Simulation summary

r2SCAN+rVV10 with HSE06 band edges run on YGa2(11-20) deposited on Bi2O3(10-1) (remark: this method failed a lab check: a barrier's change between two metals on one substrate) finished: n-SBH = 1.54 eV, p-SBH = 1.52 eV
r²SCAN run on orthorhombic perovskite GaGdO3 finished: average volume per atom = 11.2 A^3/atom
r2SCAN+rVV10 run on hexagonal MoS2(0001) covered by BaNiO3(10-10) finished: work of separation W_sep = 0.362 J/m2, minimum distance across the interface d_min = 3.40 Å, interface dipole potential step ΔV = -0.659 eV
r2SCAN+rVV10 run on NaF(100) covered by ScS(100) (remark: this method failed a lab check: work of separation) finished: work of separation W_sep = 0.275 J/m2